{"compound": "rhombohedral LiRuP2O6", "space_group": "#146", "method": "SevenNet-l3i5 (machine-learned potential)", "remark": "doubtful: it relaxed to a cell whose proportions differ from the given one's by over 8%", "formation energy per atom [eV per atom]": -1.4}
{"compound": "ZrIn2Si", "space_group": "I4/mmm", "method": "WC", "average DOS within approximately ±0.2 eV of the Fermi level [states/eV per atom]": 0.568, "mean Fermi velocity ⟨vF⟩ [10⁵ m/s]": 5.125}
{"compound": "OsC4O4", "space_group": "Ibam", "method": "r2SCAN+rVV10+SOC", "calculated band gap Eg [eV]": 2.6}
{"compound": "trigonal KCdSbCl6", "space_group": "#149", "method": "optPBE-vdW", "remark": "doubtful", "effective mass of electrons [m_0]": 1.13}